Calculated properties

| compound | space group | method | result |
|---|---|---|---|
| Zn2Fe3VO8 | C2/m | r2SCAN+U shifted to the HSE06 gap | direct-transition absorption onset at α = 10 × 10⁴ cm⁻¹ 2.46 eV; optical absorption coefficient for vertical transitions at a wavelength of 589 nm 2.3 per μm |
| Li4YPu3S8 | R-3m | r2SCAN shifted to the HSE06 gap | direct-transition absorption onset at α = 10 × 10⁴ cm⁻¹ 2.69 eV |
| C24H16Cd2N18 | P-1 | r2SCAN+rVV10 shifted to the HSE06 gap | direct-transition absorption onset at α = 10 × 10⁴ cm⁻¹ 3.09 eV |
| Sr3GeSe4 | Pmm2 | r2SCAN+rVV10 shifted to the HSE06 gap | direct-transition absorption onset at α = 10 × 10⁴ cm⁻¹ 2.90 eV |
| C14H10N4 | P-1 | r2SCAN+rVV10 shifted to the HSE06 gap | direct-transition absorption onset at α = 10 × 10⁴ cm⁻¹ 4.13 eV |
| BiFeCr2O8 | C2/m | r2SCAN+U shifted to the HSE06 gap | direct-transition absorption onset at α = 10 × 10⁴ cm⁻¹ 2.18 eV |
| K2Tl2Se2S | C2/m | r2SCAN shifted to the HSE06 gap+SOC | direct-transition absorption onset at α = 10 × 10⁴ cm⁻¹ 0.92 eV |
| Li2Mn(AsO4)(CO3) | P2_1/m | r2SCAN+U shifted to the HSE06 gap | direct-transition absorption onset at α = 10 × 10⁴ cm⁻¹ 4.66 eV |
| C4H4BrCuO4PS | P2_1/c | r2SCAN+rVV10 shifted to the HSE06 gap | direct-transition absorption onset at α = 10 × 10⁴ cm⁻¹ 5.59 eV |
| CsCuO | Cmcm | r2SCAN+rVV10 shifted to the HSE06 gap | direct-transition absorption onset at α = 10 × 10⁴ cm⁻¹ 3.43 eV |
| V2O2IBr | Pmm2 | r2SCAN+U+rVV10 shifted to the HSE06 gap | direct-transition absorption onset at α = 10 × 10⁴ cm⁻¹ 3.69 eV; optical absorption coefficient for vertical transitions at a wavelength of 589 nm 1.8 per μm |
| KIn2CrCl6 | P2_1/c | r2SCAN+U+rVV10 shifted to the HSE06 gap | direct-transition absorption onset at α = 10 × 10⁴ cm⁻¹ 3.96 eV |
| BaRhH3 | C222_1 | r2SCAN shifted to the HSE06 gap | direct-transition absorption onset at α = 10 × 10⁴ cm⁻¹ 1.93 eV; optical absorption coefficient for vertical transitions at a wavelength of 589 nm 18 per μm |
| Na2C2O4N8·3H2O | C2 | r2SCAN shifted to the HSE06 gap | direct-transition absorption onset at α = 10 × 10⁴ cm⁻¹ 3.44 eV |
| Rb2GeBr4 | I4/mmm | r2SCAN+rVV10 shifted to the HSE06 gap | direct-transition absorption onset at α = 10 × 10⁴ cm⁻¹ 1.95 eV |
| K3NaCe3S8 | R-3m | r2SCAN+rVV10 shifted to the HSE06 gap | direct-transition absorption onset at α = 10 × 10⁴ cm⁻¹ 2.53 eV |